formula & system & functional & remark & normal component of the electric field within the film (negative if directed against the polarisation) [MV/cm] \\
\hline
MFM capacitor at V = 0 (film: Pca21 Hf₀.₅Zr₀.₅O₂ (001), both electrodes: TiC (111) with Ti termination) & 8 cation planes thick, ordered alloy, rock-salt TiC strained to fit the film, abrupt single-domain model, polarization counted from cubic fluorite & RPBE on r2SCAN+rVV10 geometries & not checked against measurements; the film became distorted at an interface & -1.3 \\
a shorted capacitor of polar (Pca21) ZrO2 (001) between SrO-ended SrVO3(001) electrodes & 8 cation planes thick, cubic perovskite SrVO3 strained to fit the film, abrupt single-domain model, polarization counted from cubic fluorite & LDA on r2SCAN+rVV10 geometries & not checked against measurements; the electrode is strained by up to 6.3%; sensitive to spin & 1.3 \\